First-principles data

- chromium ditelluride (CrTe2) (Cmce): HSE06 calculated electronic band gap 0.0 eV
- Zn4AuMn (P6/mmm): r2SCAN per-atom electron population of the occupied Mn(3d) states 5.8, barycentre of the filled part of the Mn 3d band referenced to the Fermi energy -3.38 eV, per-atom electron population of the occupied Au(5d) states 9.7, barycentre of the filled part of the Au 5d band referenced to the Fermi energy -5.56 eV, per-atom electron population of the occupied Zn(3d) states 10, barycentre of the filled part of the Zn 3d band referenced to the Fermi energy -8.12 eV
- GaZn2Ag3Mg3 (P-62m): r2SCAN average Mg Bader charge 1.54 e, average Ag Bader charge -0.84 e, average Zn Bader charge -0.33 e, average Ga Bader charge -1.45 e
- MFM-300(Sc) (C16H8O10Sc2): HSE06 calculated electronic band gap 4.0 eV
- Sc4NS2 (Cmmm): r2SCAN per-atom electron population of the occupied Sc(3d) states 1.8, barycentre of the filled part of the Sc 3d band referenced to the Fermi energy -2.62 eV, per-atom electron population of the occupied N(2p) states 4.2, barycentre of the filled part of the N 2p band referenced to the Fermi energy -4.29 eV, per-atom electron population of the occupied S(3p) states 4.7, barycentre of the filled part of the S 3p band referenced to the Fermi energy -5.64 eV
- C22H16N2O2 (P-1): r2SCAN+rVV10 shifted to the HSE06 gap refractive index n at 28° from [100] (λ = 589 nm) 1.62, n at 589 nm along the indicatrix axis 33° from the crystallographic c axis 2.61, principal refractive index at 589 nm (22° from b) 3.32
- Cu2Ca2Sr (P4/mbm): r2SCAN bare intraband plasma frequency ħω_p 2.88 eV, smallest principal Drude plasma energy ħω_p 2.63 eV, lowest plasmon excitation energy 8.14 eV, plasmonic figure of merit −ε′/ε″ at 633 nm 0.96, solar absorptance of an opaque sample 34 %, visible light transmission (VLT) through a 10 nm film 45 %
- Au2CaSi2 (I4/mmm): r2SCAN Drude plasma frequency 5.70 eV, Fermi velocity vF (rms) 9.62 ×10⁵ m/s, bulk resistivity × electron mean free path 14.9 ×10⁻¹⁶ Ω m², minimum plasma energy ħω_p 5.47 eV, maximum plasma energy ħω_p 6.13 eV, product of resistivity and electron mean free path along the most favourable axis 13.1 ×10⁻¹⁶ Ω m²
- Sc4Mg3Ru (P4/mmm): r2SCAN product of resistivity and electron mean free path along the least favourable axis 31.3 ×10⁻¹⁶ Ω m²
- Ru2HoSiC (Cmcm): r2SCAN Im ε_inter at ħω = 0.5 eV 63, Im ε_inter at ħω = 0.75 eV 36, Im ε_inter at ħω = 1 eV 28, Im ε_inter at ħω = 1.25 eV 21, Im ε_inter at ħω = 1.5 eV 18, Im ε_inter at ħω = 2 eV 18
- ZnAgMn (P4/nmm): r2SCAN Drude plasma frequency 5.43 eV, Fermi velocity vF (rms) 6.56 ×10⁵ m/s, bulk resistivity × electron mean free path 11.5 ×10⁻¹⁶ Ω m², minimum plasma energy ħω_p 5.39 eV, maximum plasma energy ħω_p 5.44 eV, product of resistivity and electron mean free path along the most favourable axis 10.8 ×10⁻¹⁶ Ω m²
- Ca5YMg4 (Pmmm): r2SCAN average atomic basin volume of calcium from Bader analysis 18.7 Å³, average atomic basin volume of yttrium from Bader analysis 53.7 Å³, average atomic basin volume of magnesium from Bader analysis 44.9 Å³
- Sr3Au11 (Immm): r2SCAN product of resistivity and electron mean free path along the least favourable axis 33.2 ×10⁻¹⁶ Ω m²
- Ir2YO6 (P-31m): r2SCAN me* 6.80 m₀
- SnPd7Ge2 (I4/mmm), recoil-free γ-ray resonance absorption by tin-119: r2SCAN isomeric shift of Sn referred to CaSnO3 or SnO2 1.55 mm/s, nuclear quadrupole splitting of Sn 0.21 mm/s, electric field gradient (EFG) Vzz at tin nuclei -2.55 ×10²¹ V/m², electric field gradient asymmetry η at the tin nucleus 0.00
- Au5Mg6 (Immm): r2SCAN Im ε_inter at ħω = 3 eV 4.0, Im ε_inter at ħω = 5 eV 3.6